Computed values

Compound & Space group & Case & Theory & Result \\
\hline
InRh5S8 & F-43m, no. 216 & - & DFT (r2SCAN) & N_5s(E_F) of In in states/(eV·In atom) 0.003; N_5p(E_F) of In in states/(eV·In atom) 0.024; N_4d(E_F) of Rh in states/(eV·Rh atom) 0.18; N_3p(E_F) of S in states/(eV·S atom) 0.063 \\
Y4Ag2AuAl & R-3m & - & DFT (r2SCAN) & DOS at E_F 0.66 per eV per atom \\
AgAuGa & P-6m2, no. 187 & - & DFT (r2SCAN) & R(450 nm) 71 %; R(550 nm) 73 %; R(633 nm) 73 %; R(650 nm) 73 % \\
KMgBr2Cl & P2_1/m, no. 11 & - & hybrid DFT (HSE06) & computed smallest direct band-gap energy E_g,dir 5.58 eV; computed band gap in the presence of spin-orbit coupling 5.47 eV \\
ordered RbNaTe0.5Se0.5 & P4mm, no. 99 & - & r2SCAN+rVV10 & computed E_g 2.4 eV \\
Ba4AsN & P2/m, no. 10 & - & r2SCAN+rVV10 & E_f -0.8 eV atom⁻¹ \\
Sr2PdSnO6 & P21/c & 119Sn Mössbauer spectrum & DFT (r2SCAN) & Sn Mössbauer isomer shift with respect to CaSnO3 or SnO2 0.17 mm/s; Mössbauer quadrupole splitting of tin -0.06 mm/s; EFG V_zz (Sn) 0.61 ×10²¹ V/m²; η of the EFG at Sn 0.80 \\
LiLa2AgO2S2 & P-4m2, no. 115 & - & DFT (r2SCAN) & computed smallest direct band-gap energy E_g,dir 2.74 eV \\
Nb5Mo4Cu & P4/mmm & - & DFT (r2SCAN) & EFG V_zz (Cu) -0.69 ×10²¹ V/m²; η of the EFG at Cu 0.00; unsigned quadrupole coupling constant (QCC) of Cu 3.69 MHz; highest-frequency Cu NQR line 1.84 MHz \\
NaLiCuF4 & Imma, no. 74 & - & r2SCAN shifted to the HSE06 gap & long-wavelength limit of the optical refractive index n_∞ 1.42; ion-clamped dielectric constant 2.02; refractive index n (λ = 589 nm) 1.43; long-wavelength refractive-index anisotropy 0.044; 589 nm birefringence 0.047; Abbe number V_d 69 \\
Y4Rh7Bi6 & Im-3m, no. 229 & - & DFT (r2SCAN) & EFG V_zz (Y) 11.8 ×10²¹ V/m²; η of the EFG at Y 0.00; EFG V_zz (Bi) 20.2 ×10²¹ V/m²; η of the EFG at Bi 0.00; unsigned quadrupole coupling constant (QCC) of Bi 206 MHz; highest-frequency Bi NQR line 34.4 MHz \\
ordered RuSn0.5Ge0.5 & P4/mmm, no. 123 & - & DFT (r2SCAN) & wavelength at the reflectance minimum 420 nm; reflectance at the dip minimum 45 % \\
Eu3Co2In15 & P4/mbm & - & DFT (r2SCAN) & N_5d(E_F) of Eu in states/(eV·Eu atom) 0.34; N_4f(E_F) of Eu in states/(eV·Eu atom) 0.37; N_3d(E_F) of Co in states/(eV·Co atom) 0.98; N_5s(E_F) of In in states/(eV·In atom) 0.069; N_5p(E_F) of In in states/(eV·In atom) 0.22 \\
Rb4Ce3PuS8 & R-3m, no. 166 & - & r2SCAN+rVV10 & electron DOS mass m_de 7.1 m_0; effective density of states for electrons at T = 300 K 4.7e+20 per cm³; splitting between the lowest CB and the next like-spin CB 0.05 eV; energy separation to the opposite-spin conduction band minimum 0.64 eV; density of states effective mass of holes 20 m_0; effective DOS N_v (T = 300 K) 2.2e+21 per cm³ \\
ordered AgI0.8Cl0.2 & R3m, no. 160 & - & r2SCAN + spin-orbit coupling & VB spin splitting 0.00 meV; conduction band spin-splitting energy 0.00 meV \\
C3H7FeN2O2S & P-1, no. 2 & - & r2SCAN+rVV10 & electron DOS mass m_de 22 m_0; effective density of states for electrons at T = 300 K 2.5e+21 per cm³; splitting between the lowest CB and the next like-spin CB 0.30 eV; hole effective mass 4.8 m_0; density of states effective mass of holes 6.9 m_0; effective DOS N_v (T = 300 K) 4.5e+20 per cm³ \\